Computed values

a 4-layer stack of WS2 in AbA BcB CbC BcB stacking (sites lettered from the bottom, anions in capitals) was studied in rev-vdW-DF2 (remark: not checked against measurements), where its lattice constant (fixed at the monolayer value) equals 3.170 Å, its binding energy per pair of adjacent layers equals 22.73 meV/Å^2, its out-of-plane potential difference (top minus bottom, in vacuum) equals -61.1 mV and its vertical electric polarisation P_2D (upwards taken as positive) equals -0.541 pC/m.